Computed values

TiCl4 on clean GaAs(110), associative (non-dissociative) adsorption at 0.74 nm⁻² by r2SCAN+rVV10 → shortest bond length between an Ti atom of the adsorbate and an As atom of the surface 2.40 Å, shortest bond length between an Cl atom of the adsorbate and an Ga atom of the surface 2.36 Å, maximum change in Ti–Cl bond length upon adsorption 0.321 Å